Calculated properties

PbSiC2 (P3m1), Ga(Si) center (site 1 of 3), 16.7% Ga doping by PBEsol -> calculated energy gap between occupied and unoccupied states 0.000 eV
Hg6SSe2Te3 (P3m1), v(Hg)[0] center (site 6 of 6), 36-atom supercell by PBEsol -> calculated energy gap between occupied and unoccupied states 0.000 eV
Al4TeSe2S (P3m1), Br(Se) center (site 2 of 2), 1 of 8 replaced by PBEsol+D3 (remark: doubtful: the moment doesn't fit the electron count, so bands are partly filled on this k-mesh) -> calculated energy gap between occupied and unoccupied states 0.000 eV
InAl5N6 (P3m1), C(N) center (site 4 of 6), 16.7% C doping by r2SCAN -> calculated energy gap between occupied and unoccupied states 0.000 eV
In7AlP2As6 (Pm), Ge substituting for As (site 6 of 6), 8.33% Ge by PBE+D3(BJ) -> calculated energy gap between occupied and unoccupied states 0.000 eV
In3PAsSb (Imm2), v(P)[0] center, 30-atom supercell by PBEsol -> calculated energy gap between occupied and unoccupied states 0.000 eV
ordered Ge0.25Si0.75 (Amm2), Sb(Ge) center, +0.75% (11-20) epitaxial strain, dopant fraction 1/8 by LDA -> calculated energy gap between occupied and unoccupied states 0.000 eV
YSc2N3 (C2/m) by PBE+rVV10L -> calculated energy gap between occupied and unoccupied states 0.052 eV
W2SSeTe2 (P3m1), Te(W)[0] center (next to 3 S and 3 Te), 24-atom supercell by LDA -> calculated energy gap between occupied and unoccupied states 0.000 eV
WMoSe2Te2 (P3m1), v(Te)[0] center (next to 3 Mo), 24-atom supercell by PBEsol -> calculated energy gap between occupied and unoccupied states 0.000 eV
TiSn2S6 (C2/m), Bi substituting for Sn, 1 in 6 by LDA -> calculated energy gap between occupied and unoccupied states 0.000 eV
cubic perovskite cesium cadmium fluoride (Pm-3m), O(F) center, 8.33% O doping by HSEsol -> calculated energy gap between occupied and unoccupied states 2.324 eV, total spin moment ms of the cell 1 μB, maximum local spin moment 0.767 μB
TiSn2Se6, In(Sn) center in a sheet, 1 of 6 replaced by PBEsol -> calculated energy gap between occupied and unoccupied states 0.000 eV
LaCu2InO4 (C2/m), N(O) center (2-fold site), 12.5% N-doped, at a (001) biaxial strain of +2% (ordered structure's axes) by HSEsol -> calculated energy gap between occupied and unoccupied states 1.466 eV, total spin moment ms of the cell 1 μB, maximum local spin moment 0.422 μB
ordered InSb0.5As0.5 (P-4m2), Mg(In) center, 1 of 16 replaced by LDA (remark: doubtful: the cell isn't fully relaxed) -> calculated energy gap between occupied and unoccupied states 0.000 eV
trigonal strontium digermanide by PBE -> calculated energy gap between occupied and unoccupied states 0.000 eV
Hf3ZrSe8 (P-3m1), I substituting for Se (site 1 of 4), 4.17% I by PBE -> calculated energy gap between occupied and unoccupied states 0.000 eV
FeSi-type cobalt monosilicide, Fe(Co) center, 6.25% Fe doping by PBEsol -> calculated energy gap between occupied and unoccupied states 0.000 eV
4H-germanium, v(Ge)[0] center (site 1 of 2), 32-atom supercell by PBE0 (remark: doubtful: the moment doesn't fit the electron count, so bands are partly filled on this k-mesh) -> calculated energy gap between occupied and unoccupied states 0.000 eV, total spin moment ms of the cell 1 μB, maximum local spin moment 0.151 μB
AgO4I (I-42m), Se(I) center, 1 of 4 replaced by r²SCAN+D3(BJ) -> calculated energy gap between occupied and unoccupied states 0.000 eV
ordered HgS0.5Se0.5 (P-4m2), Se(S)[0] center, 32-atom supercell by r2SCAN -> calculated energy gap between occupied and unoccupied states 0.000 eV
In5NP2As2 (R3m) by PBE+D3 -> calculated energy gap between occupied and unoccupied states 0.000 eV
ordered Sb2Se1.5Te1.5 (C2/m), Ge(Sb) center (site 2 of 2), 12.5% Ge doping by r²SCAN+rVV10 -> calculated energy gap between occupied and unoccupied states 0.000 eV
Ge5Si (P-3m1), In substituting for Ge (site 3 of 5), 10% In by HSE06 -> calculated energy gap between occupied and unoccupied states 0.000 eV
Si5CGe4 (Cm) by PBE+D3(BJ) (remark: doubtful) -> calculated energy gap between occupied and unoccupied states 0.253 eV
Ga4Se3S (P3m1), Pb substituting for Ga (site 3 of 4), 1 in 16 by LDA (remark: doubtful: the moment doesn't fit the electron count, so bands are partly filled on this k-mesh) -> calculated energy gap between occupied and unoccupied states 0.000 eV
ordered Si0.5Ge0.5 (I-4m2), As(Ge) center (next to 2 Ge and 2 Si), -0.8% (001) epitaxial strain, dopant fraction 1/15 by PBE -> calculated energy gap between occupied and unoccupied states 0.000 eV
ordered Ge0.5Si0.5O2 (P-42_1m), N(O) center (next to 2 Ge and 1 Si), 12.5% N doping by HSE06@PBE -> calculated energy gap between occupied and unoccupied states 2.429 eV, total spin moment ms of the cell 1 μB, maximum local spin moment 0.287 μB
MgNiO2 (R-3m), v(Ni)[0] center, 28-atom supercell by PBE0 (remark: doubtful: the step to a band edge, which was taken from another method's bands, may not hold here) -> calculated energy gap between occupied and unoccupied states 0.000 eV
ZrRuO4 (Cmmm), v(Zr)[0] center, 24-atom supercell by r2SCAN (remark: doubtful: the moment doesn't fit the electron count, so bands are partly filled on this k-mesh) -> calculated energy gap between occupied and unoccupied states 0.000 eV
CuPt-type In0.5Ga0.5P, Pb(Ga) center, 25% lead-substituted, +1.5% equibiaxial strain in (0001) ∥ cubic {111} by PBE -> calculated energy gap between occupied and unoccupied states 0.000 eV
In4Te2SeS (P3m1), Bi substituting for Te (site 2 of 2), under -3% of biaxial strain in the (0001) plane, 25% Bi by LDA -> calculated energy gap between occupied and unoccupied states 0.000 eV